Simulation summary

At the r2SCAN level, orthorhombic In8Au2Pt3 (Cmmm, No. 65) shows a 5d orbital population per Pt atom (occupied states) of 9.1, an occupied Pt 5d band center relative to the Fermi level of -3.54 eV, a 5d orbital population per Au atom (occupied states) of 9.6, an occupied Au 5d band center relative to the Fermi level of -5.47 eV, a 5s orbital population per In atom (occupied states) of 1.1 and an occupied In 5s band center relative to the Fermi level of -6.10 eV. According to r²SCAN+rVV10, rhombohedral CrSc3Na4Te8 (R-3m, No. 166) has an effective mass of electrons of 0.90 m₀. According to r²SCAN+rVV10, La4SnSbN (Cmcm) has a 2p orbital population per N atom (occupied states) of 3.8 and an occupied N 2p band center relative to the Fermi level of -3.24 eV. According to r2SCAN, tetragonal Ir2NiW (I4/mmm, No. 139) has an ω_p of 5.27 eV, a root mean square (RMS) electron velocity on the Fermi surface of 4.18 ×10⁵ m/s, a bulk resistivity × electron mean free path of 8.42 ×10⁻¹⁶ Ω m², a minimum unscreened plasma frequency of 5.12 eV, a highest plasma frequency ω_p in any direction of 5.55 eV and a ρλ along the most favorable axis of 7.26 ×10⁻¹⁶ Ω m². According to r2SCAN, monoclinic ZrSrGe2O7 (C2, No. 5) has an elastic shear modulus of 52.0 GPa, an elastic modulus (E) of 136 GPa, a Poisson's ratio ν of 0.31, a density ρ of 4.72 g/cm³, a bulk modulus B of 113 GPa and a universal anisotropy of 1.3. According to r²SCAN + SOC, MnTi2NbO8 (Cmmm) has a magnetocrystalline anisotropy constant of 0.80 MJ/m³ and a magnetic anisotropy ΔE of 0.65 meV per magnetic atom. According to r²SCAN + SOC, orthorhombic Al2SrSe4 (Cccm, No. 66) has a hole-band spin splitting of 0.00 meV, a spin-splitting parameter α of the valence band of 0.00 eV Å, a conduction-electron spin splitting of 0.00 meV and a spin-splitting coefficient α for conduction electrons of 0.00 eV Å. According to r2SCAN, monoclinic Cu3PdRh (Cm, No. 8) has a product of resistivity and electron mean free path along the least favourable axis of 17.3 ×10⁻¹⁶ Ω m². According to r2SCAN, orthorhombic Li5SbSe4 (Immm, No. 71) has an effective electron mass in the a direction of 0.19 m₀, an electron mass parallel to the b-axis of 0.55 m₀ and an electron effective mass along the c axis of 1.9 m₀. According to r2SCAN, trigonal PtZnTeO6 (P-31c, No. 163) has a 5p orbital population per Te atom (occupied states) of 1.2, a Te 5p-band center vs. VBM (occupied states) of -6.29 eV, a 2p orbital population per O atom (occupied states) of 5.0 and an O 2p-band center vs. VBM (occupied states) of -3.64 eV. According to r²SCAN+U, triclinic Pu3CuRb2O12 (P-1, No. 2) has a 4p orbital population per Rb atom (occupied states) of 6.0, a Rb 4p-band center vs. VBM (occupied states) of -9.92 eV, a 3d orbital population per Cu atom (occupied states) of 9.1, a Cu 3d-band center vs. VBM (occupied states) of -2.32 eV, a 6d orbital population per Pu atom (occupied states) of 1.6 and a Pu 6d-band center vs. VBM (occupied states) of -3.94 eV. According to r2SCAN, orthorhombic InZnBiS4 (Imma, No. 74) has an elastic shear modulus of 26.6 GPa, an elastic modulus (E) of 70.8 GPa, a Poisson's ratio ν of 0.33, a density ρ of 5.27 g/cm³, a bulk modulus B of 70.3 GPa and a universal anisotropy of 0.38. At the r2SCAN level, orthorhombic Zn2AuBa (Cmcm, No. 63) shows a real part ε_1 of the complex permittivity for 633 nm light of -8.2 and an imaginary dielectric function ε_2(633 nm) of 15. According to r2SCAN, tetragonal AlCuLaSi2 (I-4m2, No. 119) (remark: metallic, and in good metals electrons carry most of the heat) has an electron thermal conductivity k_e at room temperature (WF law) of 28 W/mK, a Pugh's ductility index (B/G) of 2.12, a longitudinal sound velocity of 5.50 km/s, a shear-wave speed c_s of 2.96 km/s, a mean sound velocity v_m of 3.30 km/s, a T_D of 374 K and a minimum lattice thermal conductivity κ_min of 0.92 W/mK. At the r2SCAN level, orthorhombic Ga8Rh2Co3 (Cmmm, No. 65) shows an ω_p of 4.43 eV, a root mean square (RMS) electron velocity on the Fermi surface of 5.27 ×10⁵ m/s, a bulk resistivity × electron mean free path of 14.0 ×10⁻¹⁶ Ω m², a minimum unscreened plasma frequency of 3.43 eV, a highest plasma frequency ω_p in any direction of 5.23 eV and a ρλ along the most favorable axis of 10.3 ×10⁻¹⁶ Ω m². According to r²SCAN shifted to the HSE06 gap, trigonal RbTaP2O8 (P-3, No. 147) has a RI at 589 nm (polarization ⊥ c) of 1.69 and a refractive index n_c at 589 nm of 1.71.